ordered Sn0.25Ge0.75O2 (Immm), N_O / the study of a defect (r²SCAN, against HSE06's band edges) / defect formation enthalpy at mid-gap EF under the growth conditions most favourable to the defect 2.41 eV
vanadium tetrafluoride (P2_1/c) / r2SCAN / maximum atomic magnetic moment μ_max 0.74 μ_B / μ_0M_s 0.00 T / lowest energy among non-FM spin configurations, referenced to FM -9.9 meV per magnetic atom
Sc4SbS2 (Cmcm) / r2SCAN / atomic volume 20.4 Å³/atom
Sc4Rh3Cu (P4/mmm) / r2SCAN (remark: 60% if the elements aren't told apart) / Wulff area ratio A_{hkl}/A_total for the dominant form 41.5 %